Computed values

DFT-r2SCAN predicts that Ba4MgSi2N6 in Fddd, No. 70 (for T = 300 K) has a lattice thermal conductivity of 2.9 W/m-K, a phonon thermal conductivity of the isotopically pure crystal of 3.0 W/m-K, a lattice thermal conductivity at a grain size of 100 nm of 2.5 W/m-K, a phonon thermal diffusivity D_ph of 1.6 mm²/s, a ρc_v of 1.82 MJ/(m³ K) and a C_v-weighted anharmonic phonon linewidth as % of frequency of 2.4.
DFT-r2SCAN predicts that SrCaAl2Si2N6 in P1, No. 1 (for T = 600 K) has a lattice thermal conductivity κ_L in the a direction of 6.2 W/m-K, a κ_L,b of 6.7 W/m-K and a phonon thermal conductivity parallel to c of 6.2 W/m-K.
DFT-r2SCAN gives Sr2CuO3 in Immm, No. 71 (for T = 600 K) a lattice thermal conductivity of 4.3 W/m-K, a phonon thermal conductivity of the isotopically pure crystal of 4.3 W/m-K, a lattice thermal conductivity at a grain size of 100 nm of 3.3 W/m-K, a phonon thermal diffusivity D_ph of 1.6 mm²/s, a ρc_v of 2.75 MJ/(m³ K) and a C_v-weighted anharmonic phonon linewidth as % of frequency of 5.2.
r2SCAN+rVV10 gives RhSb3S8 in R-3m (at 300 K) (remark: metallic, and in good metals electrons carry most of the heat; the lattice part leaves out scattering by electrons, so may be too high) a lattice thermal conductivity κ_L in the a direction of 7.9 W/m-K, a κ_L,b of 7.9 W/m-K and a phonon thermal conductivity parallel to c of 1.8 W/m-K.
r2SCAN+rVV10 gives Mn2GeSe4 in I-42m, No. 121 (for T = 600 K) a lattice thermal conductivity of 1.6 W/m-K, a phonon thermal conductivity of the isotopically pure crystal of 1.6 W/m-K, a lattice thermal conductivity at a grain size of 100 nm of 1.3 W/m-K, a phonon thermal diffusivity D_ph of 1.0 mm²/s, a ρc_v of 1.59 MJ/(m³ K) and a C_v-weighted anharmonic phonon linewidth as % of frequency of 3.8.
DFT-r2SCAN gives SnO2 in Pbcn, No. 60 (for T = 600 K) a lattice thermal conductivity of 9.1 W/m-K, a phonon thermal conductivity of the isotopically pure crystal of 9.3 W/m-K, a lattice thermal conductivity at a grain size of 100 nm of 6.2 W/m-K, a phonon thermal diffusivity D_ph of 2.9 mm²/s, a ρc_v of 3.16 MJ/(m³ K) and a C_v-weighted anharmonic phonon linewidth as % of frequency of 1.7.
r2SCAN+rVV10 gives Al2SiTe in I-42d, No. 122 (for T = 600 K) a lattice thermal conductivity κ_L in the a direction of 7.5 W/m-K, a κ_L,b of 7.5 W/m-K and a phonon thermal conductivity parallel to c of 6.7 W/m-K.
DFT-r2SCAN predicts that AgMnCr4S8 in F-43m, No. 216 (for T = 300 K) (remark: metallic, and in good metals electrons carry most of the heat; the lattice part leaves out scattering by electrons, so may be too high) has a lattice thermal conductivity of 8.2 W/m-K, a phonon thermal conductivity of the isotopically pure crystal of 8.3 W/m-K, a lattice thermal conductivity at a grain size of 100 nm of 3.8 W/m-K, a phonon thermal diffusivity D_ph of 4.1 mm²/s, a ρc_v of 1.99 MJ/(m³ K) and a C_v-weighted anharmonic phonon linewidth as % of frequency of 0.77.